First-principles data

We ran PBEsol ΔSCF on r2SCAN+rVV10 geometries on a surface Zr atom (bonded to 6 O, and to O of the adsorbate; 1.5 Å below the adsorbate-free surface's top heavy atom; one of 2 alike) beside reacted hexafluoroacetylacetone (enol) (split into C5HF6O2 (on Zr) and H (on O)) on hydroxylated monoclinic ZrO2(-111), with 4.5 bridging OH per nm² (coverage 0.75 per nm²) (remark: its lab check passed, but had no case like this; other products may be lower; less sure for a transition metal in a compound) and found that its Zr 3d5/2 chemical shift referenced to the substrate's own Zr 3d5/2 line is 0.09 eV.
We ran PBEsol on grain-boundary Ag in fcc Cu, S11 (332)[11̄0] symmetric tilt boundary (one solute atom per 1.20 nm²) (remark: the same calculation in r2SCAN missed its lab check) and found that its solute segregation energy to the lowest-energy site from a substitutional site in bulk Cu (negative if bound) is -0.45 eV.
When β-Ga₂O₃:Br (C2/m) with [Br] = 1.6×10²¹ cm⁻³ (2.78% of the O sites) (periodic array of neutral dopants, site beside 3 Ga (1 of them tetrahedral), at the undoped r2SCAN lattice, no spin-orbit coupling) is calculated with TASK on r2SCAN geometries (remark: the same calculation in HSE06 missed its lab check; forms that distort the whole host were lower), the calculated change in E_g on adding as many electrons to the undoped host in jellium is -0.056 eV, the shift of the absorption edge to higher energy in the dopant-free host with the same number of extra electrons in jellium is 1.247 eV, the optical effective mass of the undoped host with the same number of electrons added in a jellium background is 0.490 mₑ and the unscreened plasma energy ħω_p of the undoped host at the same electron density in jellium is 2.11 eV.
When the elementary step IrH(PF₃)₂* → Ir(PF₃)₂* + H* on the Si-terminated (011) surface of IrSi (axes b < a < c) is calculated with harmonic transition-state theory on rev-vdW-DF2 (remark: this method missed its lab check on barriers), the log10(k_1/s⁻¹), forward step, T = 200 °C is 8.7, the log10(k_1/s⁻¹), forward step, T = 300 °C is 9.5, the log10(k_1/s⁻¹), forward step, T = 400 °C is 10.1 and the base-10 logarithm of the per-site reverse rate constant in s⁻¹ at 300 °C and unit coverages is 8.4.
When GaAs (space group F-43m) doped with 6.9×10²⁰ cm⁻³ S occupying 3.12% of the As sublattice (periodic array of neutral dopants, at the undoped r2SCAN lattice, no spin-orbit coupling) is calculated with HSE06 on r2SCAN geometries (remark: not checked against measurements; the sampled k-points may miss some valleys), the Fermi level referenced to the CBM in the charged, jellium-compensated undoped cell with as many conduction electrons is 0.732 eV.
We ran scalar-relativistic Hartree-Fock on a single gas-phase pair of neutral H and Mg atoms (lowest electronic state found, relative to the separate atoms) (remark: not checked against measurements) and found that its interatomic potential energy U(r) at r = 0.6 Å is 29.84 eV, its interatomic potential energy U(r) at r = 0.7 Å is 20.41 eV, its interatomic potential energy U(r) at r = 0.8 Å is 13.68 eV, its interatomic potential energy U(r) at r = 0.9 Å is 8.822 eV, its interatomic potential energy U(r) at r = 1 Å is 5.372 eV and its interatomic potential energy U(r) at r = 1.1 Å is 2.970 eV.
We ran rev-vdW-DF2 on r2SCAN+rVV10 geometries on one Cl2 molecule in borophosphosilicate glass with three B and two P to 14 Si (modelled as Si28B6P4O75) (at one cell's bottleneck, in a ring of 8 Si, 1 P and 9 O atoms, centred 2.29 Å from the nearest atom of the undisturbed glass, closest contact Cl to O 2.68 Å) (remark: not checked against measurements; the glass is a bond-switching model; bonds of the glass change; a lower path may be missing) and found that its permeation barrier (highest point on the lowest-barrier path through the glass, relative to the free gas) is 2.11 eV and its overall diffusion barrier along the optimal minimum-energy path (MEP) through the glass, referenced to the lowest-energy site is 2.66 eV.
We ran r2SCAN ΔSCF on r2SCAN+rVV10 geometries on an F atom (bonded to Si of the surface; F-surface Si 1.65 Å) of reacted NF3 (split into N (on Si) and 3 × F (on Si)) on Cl–Si(100)(2×1) with one Si–Cl bond per dimer atom (coverage 0.85 per nm²) (remark: other products may be lower) and found that its F 1s core-electron binding energy (CEBE) from the adsorbate-free substrate's vacuum level on a scale anchored to one measured line is 691.37 eV.
We ran r2SCAN on an O atom (bonded to 3 In and 1 Zn; 3.15 Å from the defect) at an O vacancy (charge +2; the missing O was bonded to 4 In; nearest metals In at 2.3 Å, In at 2.3 Å, In at 2.3 Å, In at 2.5 Å and In at 3.3 Å) in amorphous In-Zn oxide (In:Zn = 1:1) (remark: not checked against measurements; a learned potential made the glass; the structure isn't a minimum in HSE06; includes a lasting rearrangement of the glass; without the cell's charged background, about 0.2 eV higher per unit of positive charge; with the core hole its sign may differ) and found that its initial-state O 1s core-level binding energy shift relative to the O average in the defect-free film is 0.30 eV and its ΔE_B(O 1s, initial state) with respect to the same site in the defect-free cell is -0.04 eV.
When gaseous Co(CO)4 (name: tetracarbonylcobalt) is calculated with ωB97M-V without VV10//ωB97X-D3(BJ), the total dipole moment is 0.32 D.
We ran HSE06 on r2SCAN geometries on an O atom (bonded to 1 In and 2 Ga; 2.58 Å from the defect) at an O vacancy holding two H (charge 0; as two H on metals; the missing O was bonded to 2 In, 1 Ga and 1 Zn; nearest metals In at 2.0 Å, Ga at 2.3 Å, In at 2.5 Å, Zn at 2.5 Å and Zn at 3.4 Å) in InGaZnO₄ (amorphous, low density, 4.75 g/cm³) (remark: such values missed their lab check; a learned potential made the glass) and found that its ¹⁷O quadrupole coupling constant (C_Q) is -5.90 MHz.
When the gas-phase dissociative electron attachment e⁻ + Al(acac)2 → Al(acac)⁻ + acac (acac: acetylacetonato) is calculated with PBE0-D3(BJ)//ωB97X-D3(BJ) (remark: not checked against measurements), the thermochemical threshold E_th(0 K) is 4.04 eV.
When the reaction O-H* + HfCp(NMe2)3 → O-Hf(C5H5)(NMe2)2* + HNMe2 (HfCp(NMe2)3 = (cyclopentadienyl)tris(dimethylamido)hafnium) at a full inhibitor layer of acetic acid (bound by AcOH + OH* → C2H3O2* + H2O; 6.7 per nm²), less one molecule per cell, on a-HfO₂ (6.7 OH/nm²) (1.19 nm² cell) is calculated with rev-vdW-DF2//r2SCAN+rVV10 (remark: not checked against measurements; a surface atom is drawn up, over an unknown barrier; one patch of a glass that a learned potential made; other bonds change too), the reaction energy with the products still adsorbed, referenced to the separated reactants is -0.61 eV.
When the gas-phase reaction [Ta(OH)5]2 → 2 Ta(OH)5 is calculated with a collision-limit estimate on PBE0-D3(BJ) (remark: not checked against measurements), the maximum possible log10 k∞ at 200 °C, k∞ in s⁻¹ is 6.7, the maximum possible log10 k∞ at 300 °C, k∞ in s⁻¹ is 9.3 and the maximum possible log10 k∞ at 400 °C, k∞ in s⁻¹ is 11.1.
When PtPb₄ (No. 125) (r2SCAN structure) is calculated with r2SCAN + Boltzmann transport with a constant relaxation time (remark: this method missed its lab check on Hall coefficients for a constant mean free path; the mean Hall coefficient's sign depends on the scattering that is assumed), the 295 K ordinary Hall coeff. (low field, B along a, − for electrons, + for holes) is 1.65 ×10⁻¹⁰ m³/C, the ordinary weak-field Hall coefficient at 295 K with the field along the c axis (negative for electron-like carriers) is -2.83 ×10⁻¹⁰ m³/C and the direction-averaged initial slope dρ_H/dB of the ordinary Hall resistivity at 295 K (negative if electron-like) is 0.157 ×10⁻¹⁰ m³/C.
When Ru (No. 194) (in shear on (11-22) along [11-2-3], other stresses relaxed) is calculated with r2SCAN, the min. Ru-Ru distance at max. stress (neighbors defined at zero strain) is 2.55 Å and the maximum Ru-Ru distance at maximum stress among pairs that are neighbors at zero strain is 3.01 Å.
When the aqueous cleavage of the Hf-O bond of Hf(OH)3-OTi(OH)3 (a cluster model of doped or mixed HfO2) by H2O2 (keeping its O-O bond) (3 further explicit waters, etchant at 1 mol/L, a path on which the metal first binds the new group) is calculated with r2SCAN-D4/SMD//B3LYP-D4 (remark: this method missed its lab check; the change with temperature is unreliable; the metal has fewer neighbors than in many solids, so may react far more easily than its film; the metal may hold too few waters; ωB97M-V's barriers on metals are below measured ones; forms with a further bridge, which can be much lower, were left out), the log10 of the per-bond transition state theory rate in s⁻¹ at 80 °C in 1 M etchant is 2.3.
When an O atom (bonded to 1 In and 2 Ga; 2.94 Å from the defect) at an O vacancy holding two H (charge 0; as two H on metals; the missing O was bonded to 1 In and 2 Ga; nearest metals Ga at 1.8 Å, In at 2.1 Å, Ga at 2.9 Å, Ga at 3.0 Å and Ga at 3.3 Å) in amorphous ternary oxide containing indium and gallium in a mole ratio of 1 to 1 is calculated with r2SCAN (remark: such values missed their lab check; a learned potential made the glass; includes a lasting rearrangement of the glass), the ¹⁷O quadrupole coupling constant (C_Q) is -3.93 MHz and the electric-field-gradient (EFG) asymmetry η is 0.61.
When the gas-phase dissociative ionization e⁻ + WOS → WS + O⁺ + 2 e⁻ is calculated with CCSD(T)//ωB97X-D3(BJ) (remark: not checked against measurements; some of this molecule's thresholds have a large triples correction; a ground state's spin is unsure), the thermochemical threshold E_th(0 K) is 20.46 eV.
When Y (single atom) / free-standing pristine 1L 1H-MoS₂ is calculated with RPBE on r2SCAN+rVV10 geometries (remark: the same calculation in r2SCAN+rVV10 missed its lab check), the E_ads at the most favorable site, referenced to the isolated atom, positive for binding is 1.79 eV and the transition-state energy for penetration relative to the free atom is 2.94 eV.
We ran r2SCAN on a Bi-for-Sn substitution (BiSn) in inverse spinel Zn₂SnO₄ (No. 91) and found that its Bader charge of the Bi atom in charge state +1 is 2.56 e, its Bader charge of the Bi atom in charge state 0 is 2.18 e and its Bader charge of the Bi atom in charge state -1 is 1.92 e.
When the electron-induced loss of a singly charged chlorine cation from gas-phase GaHCl leaving neutral GaH and 2 free electrons is calculated with PBE0-D3(BJ)//ωB97X-D3(BJ) (remark: not checked against measurements), the thermochemical threshold E_th(0 K) is 15.99 eV.
We ran ωB97M-V//ωB97X-D3(BJ) on the gas-phase dissociation CF3CF2CHF2⁺ → C2F5 + CHF2⁺ (parent molecule: 1,1,1,2,2,3,3-heptafluoropropane) (remark: not checked against measurements) and found that its energy of dissociation at 0 K is 0.80 eV.
We ran ωB97M-V/SMD//B3LYP-D4 on Ga–N bond rupture by aqueous HF₂⁻ attack on the [Ga(OH)₃–NH₂]⁻ cluster used to model GaN in alkali (3 further explicit waters, etchant at 1 mol/L, a path on which the metal first binds the new group) (remark: this method missed its lab check; continuum solvation is poor at so high a charge; includes the metal's uptake of water; the metal may hold too few waters) and found that its E_elec(RC) rel. to isolated reactants is -120.8 kJ mol⁻¹, its ΔE_elec of TS1 (Ga-F formation) vs. separated reactants is -103.9 kJ mol⁻¹, its ΔE_elec (separated reactants → INT, bond intact, new metal-bound group other than H2O) is -128.7 kJ mol⁻¹, its electronic energy of TS2 (Ga-N bond cleavage) relative to the separated reactants is -99.3 kJ mol⁻¹ and its electronic energy of the product complex relative to the isolated reactants is -107.2 kJ mol⁻¹.